{"compound": "two-atom system of uncharged Si and Fe in free space", "system": "zero of energy at infinitely separated atoms, lowest electronic state obtained", "method": "scalar-relativistic ωB97M-V", "remark": "not checked against measurements", "pair interaction energy at an interatomic distance of 1.8 Å [eV]": -0.755, "pair interaction energy at an interatomic distance of 2 Å [eV]": -1.665}
{"compound": "Cu", "space_group": "Fm-3m, #225", "system": "freestanding (110) thin film (t = 0.76 nm), 6 atomic layers thick, top surface covered by an ordered nitrogen overlayer at 5.5 atoms nm⁻², T = 300 K, current ∥ [1-10]", "method": "PBEsol on rescaled r²SCAN geometries", "remark": "not checked against measurements", "width-normalised Sharvin conductance GSh/W [G₀/nm]": 4.10, "Sharvin conductance per unit area [×10¹⁵ S/m²]": 0.420, "Sharvin conductance per unit area relative to the bulk value": 0.355, "ratio of electrical conductivity to that of the bulk for a common constant relaxation time": 0.194, "fraction of the adsorbate-free film's ballistic conductance along the same lattice direction": 0.312}